Simulation summary

Au2In3Sn intermetallic (space group P-4m2), neutral indium on the gold site (InAu), 24-atom cell, from the pure elements / SevenNet-0 (machine-learned potential) / defect formation energy 0.9 eV
Nb3In (space group P4/mmm), neutral In vacancy, 32-atom cell, Nb-rich / r2SCAN+D3(BJ) / defect formation energy 2.7 eV
Cu2GeS3 (space group Imm2), Cd substituting for Cu, 1 in 10 / DFT (r2SCAN) / substitution energy 0.0 eV
Zr2TiGa2 intermetallic (space group P4/mbm), (100) surface plane, 3.5 Å film / DFT (PBEsol) / work function 3.9 eV
hafnium manganese oxide HfMnO4 (space group P2/c), (010) surface plane, 5.1 Å film / DFT (PBEsol) (remark: not the ground state) / electron affinity 5.9 eV
bismuth antimonide Bi5Sb7 (space group Cm) / DFT (PBEsol) / bulk modulus 41 GPa
gallium aluminum antimonide Ga4AlSb5 (space group I-4), (100) surface plane, 9.7 Å film / DFT (r2SCAN) / ionization energy 5.0 eV
LaPd2Hg2 intermetallic (space group Fmmm) / DFT (LDA) / density of states within about 0.4 eV of the Fermi level 0.549 states/eV per atom
As3Nb4P3Ta2 (space group C2) / r2SCAN0 / calculated gap between filled and empty levels 0.142 eV
HfPd5In4 intermetallic (space group P4/mmm), neutral indium vacancy (VIn) (next to 6 In and 8 Pd), 40-atom cell, from the pure elements / r2SCAN+SOC (remark: doubtful: it includes the strain energy of another functional's geometry) / defect formation energy 1.6 eV
LiAlCu6 intermetallic (space group P4/mmm) / LDA (VWN) / calculated band gap 0.0 eV
niobium molybdenum sulfide NbMoS4 (space group Cm) / DFT (LDA) / density of states within about 0.2 eV of the Fermi level 0.532 states/eV per atom
Fe3Co8Ni2 (space group C2/m) / SevenNet-0 (machine-learned potential) / shear modulus (Hill average) 71.81 GPa / Young's modulus (Hill average) 186.8 GPa / Poisson's ratio (Hill average) 0.300 / longitudinal speed of sound in a polycrystal 5.322 km/s / transverse speed of sound in a polycrystal 2.842 km/s / elastic Debye temperature 426.7 K
ZrPt6Zn5 intermetallic (space group C2/m), neutral zirconium on the platinum site (ZrPt) (next to 4 Pt, 7 Zn and 1 Zr), 36-atom cell / AM05 / density of states within about 0.4 eV of the Fermi level 0.319 states/eV per atom
Rh2Co5RuNi4 intermetallic (space group Cm) / SevenNet-0 (machine-learned potential) / shear modulus (Hill average) 66.82 GPa / Young's modulus (Hill average) 181.4 GPa / highest zone-centre vibration of the computed cell 278.5 cm⁻¹ / energy of mixing from RhCo3Ni2 and RhRu3Ni2 in the Amm2 structure 2.104 meV/atom / Poisson's ratio (Hill average) 0.357 / longitudinal speed of sound in a polycrystal 5.518 km/s
ScRuPtSn intermetallic (space group I-4m2), antimony atom occupying a tin lattice site (SbSn), 1 in 8 / hybrid DFT (HSE06) / density of states within about 0.4 eV of the Fermi level 0.224 states/eV per atom
scandium copper tin sulfide ScCuSnS3 (space group Cmc21) / DFT (PBEsol) / calculated widest gap near the Fermi level 1.014 eV / calculated gap between filled and empty levels 1.014 eV
BaAuSn intermetallic (space group Imm2), neutral gold vacancy (VAu), 24-atom cell / DFT (PBEsol) / density of states within about 0.4 eV of the Fermi level 0.367 states/eV per atom
zinc titanium niobium oxide ZnTiNb2O8 (space group P2), neutral titanium self-interstitial (Ti_i), 24-atom cell, from the pure elements / DFT (r2SCAN) / defect formation energy -0.6 eV
skutterudite As3Rh, cobalt atom occupying a rhodium lattice site (CoRh), 1 in 8 / DFT (r2SCAN) / lattice constant a 8.465 Å / mean distance from the doped site to its 6 nearest neighbours 2.369 Å / change in volume per atom -1.197 %
Pt4Cu intermetallic (space group I4/m), (110) surface plane, 12.9 Å film / DFT (r2SCAN) / work function 5.4 eV
TaMoN (space group P4/nmm), Zr substituting for Mo, 1 in 8 / r2SCAN+SOC / density of states within about 0.4 eV of the Fermi level 0.305 states/eV per atom
HfIrGa5 intermetallic (space group P4/mmm), germanium atom occupying a gallium lattice site (GeGa) (12-fold site), 20% Ge / hybrid DFT (HSE06) / density of states within about 0.4 eV of the Fermi level 0.276 states/eV per atom
barium scandium copper telluride BaScCuTe3 (space group P21/m), (110) surface plane, 7.6 Å film / AM05 (remark: doubtful: it includes the strain energy of another functional's geometry) / surface energy 0.4 J/m2